Simulation summary

According to r2SCAN+rVV10 with HSE06 band edges, CuZn(110) deposited on Ca-ended CaZrO₃(010) (orthorhombic perovskite type) has an electron barrier height of 1.97 eV.

According to HSE06 with r2SCAN's spin-orbit shift, a bilayer with WSe₂ on top of MoₓW₁₋ₓS₂ (x = 0.25) has a theoretical energy gap of Mo₀.₂₅W₀.₇₅S₂ of 2.05 eV and a theoretical energy gap of WSe₂ of 1.72 eV.

At the HSE06 + spin-orbit coupling level, the Si₁₋ₓGeₓ (x = 0.125)/Si₀.₇₁₈₇₅Ge₀.₁₅₆₂₅Sn₀.₁₂₅ heterojunction, pseudomorphic on Si(001) shows a conduction band discontinuity ΔEc (positive if higher in Si₀.₇₁₈₇₅Ge₀.₁₅₆₂₅Sn₀.₁₂₅) of -0.0148 eV, a valence band discontinuity ΔEv (positive if higher in Si₀.₈₇₅Ge₀.₁₂₅) of -0.480 eV, a theoretical energy gap of Si₀.₈₇₅Ge₀.₁₂₅ of 1.02 eV and a theoretical energy gap of Si₀.₇₁₈₇₅Ge₀.₁₅₆₂₅Sn₀.₁₂₅ of 0.527 eV.

At the r2SCAN+rVV10 with HSE06 band edges level, a bilayer with MoₓW₁₋ₓSe₂ (x = 0.25) on top of MoTe₂ (remark: this method failed a lab check: barrier for holes) shows a valence band discontinuity ΔEv (positive if higher in MoTe₂) of 0.257 eV.

At the r2SCAN level, the ScSi/GaSb(001) interface shows an interfacial energy of -0.194 J/m².

According to r2SCAN+rVV10, I4̄2d MgGeAs₂(101) with a Fm3̄m LaSe(100) overlayer, lattice match 3 (remark: this method failed a lab check: work of separation) has an interfacial work of separation of 1.05 J/m².

According to r2SCAN+rVV10, R3̄m Bi₂GeTe₄(0001) with a P4₂/mnm MgF₂(110) overlayer has an interfacial work of separation of 0.215 J/m², a shortest interatomic distance across the interface of 2.95 angstrom and an interfacial dipole shift of -0.0442 eV.

According to r2SCAN+rVV10, Cmcm V₂B₃(010) with a Fd3̄m LiZn(100) overlayer has an interfacial work of separation of 3.67 J/m², a shortest interatomic distance across the interface of 2.26 angstrom and a contact potential difference Φ(LiZn) − Φ(V₂B₃) of -0.776 eV.

According to r2SCAN+rVV10, W(110) deposited on HfO₂(101) (tetragonal zirconia structure) (remark: this method failed a lab check: a work of adhesion's change between two substrates) has an interfacial work of separation of 1.86 J/m², a min(W_sep, 2γ_metal) of 1.86 J/m² and a Young's contact angle of 122 °.

At the HSE06 + spin-orbit coupling level, the InₓGa₁₋ₓAs (x = 0.6875)/CdₓMg₁₋ₓSe (x = 0.0625) heterojunction, pseudomorphic on Cd₀.₀₆₂₅Mg₀.₉₃₇₅Se(110) (remark: this method failed a lab check: barrier for electrons) shows a conduction band discontinuity ΔEc (positive if higher in Cd₀.₀₆₂₅Mg₀.₉₃₇₅Se) of 1.07 eV.

According to HSE06 + spin-orbit coupling, In0.4375Ga0.5625As0.3125Sb0.6875/In0.1875Al0.0625Ga0.75Sb on In0.375Al0.625Sb(001) (remark: a layer has next to no gap) has a valence band discontinuity ΔEv (positive if higher in In₀.₄₃₇₅Ga₀.₅₆₂₅As₀.₃₁₂₅Sb₀.₆₈₇₅) of -0.0376 eV and a theoretical energy gap of In₀.₁₈₇₅Al₀.₀₆₂₅Ga₀.₇₅Sb of 0.239 eV.

At the r2SCAN+rVV10 level, F4̄3m BeTe(100) with a Fm3̄m YP(100) overlayer shows a shortest interatomic distance across the interface of 2.15 angstrom and an interfacial dipole shift of -1.72 eV.